Computed values

Crystal & Space group & Case & Method & Remark & Result \\
\hline
h-BN & No. 194 & C-C pair ($\mathrm{C_{B}}$–$\mathrm{C_{B}}$), at the measured lattice, charge +1, spin 1/2, about C2v symmetry, nucleus: B with 3 N at 1.42 to 1.52 Å, 2.49 Å from the atom with the most spin & PBEsol on HSE06 geometries & - & a$_{iso}$(¹¹B) 0.24 MHz; axial part b of the boron-11 hyperfine tensor (where A∥ = a + 2b) -0.36 MHz; ¹¹B nuclear quadrupole coupling eQV_zz/h 3.18 MHz; net unpaired spin inside the atomic Voronoi polyhedron 0.002 electrons \\
amorphous HfO2 on amorphous Al2O3 & - & O atom (bonded to 3 Hf at 2.03 to 2.18 Å; 3.8 Å from the defect's centre; 3.9 Å into the amorphous HfO2 from the interface) at an O vacancy (charge -2; 0.5 Å into the amorphous HfO2 from the interface) in a stack & PBEsol ΔSCF on HSE06 geometries & atoms' shifts narrowly missed their lab check; one small model of the interface; includes a wider rearrangement of the stack & O 1s binding energy shift with respect to the same atom without the defect -0.77 eV; O 1s core-level shift in the initial-state approximation, with respect to the same atom in the absence of the defect -0.45 eV; screening part of the defect-induced O 1s core-level shift (same atom, with vs. without the defect) -0.32 eV \\